Calculated properties

Compound  Case  Functional  Share of the mode's kinetic energy (on a Ga 2.26 Å from the defect's Be, the higher in share of 2 such)  Share of the mode's kinetic energy (on a Ga 2.60 Å from the defect's Be, the lower in share of 2 such)  Share of the mode's kinetic energy (on a nearby Ga, the 4th highest in share of 4 such)  Share of the mode's kinetic energy (on a Ga 2.26 Å from the defect's Be, the lower in share of 2 such)
gallium mononitride  Mg–Be complex (Mg_{Ga}–Be_{i}), charge +1, Cs symmetry, local vibrational mode: the 8th highest of 8, mostly of atoms other than the defect's Be, in a phonon gap  r2SCAN meta-GGA  0.03  0.03  0.03  0.03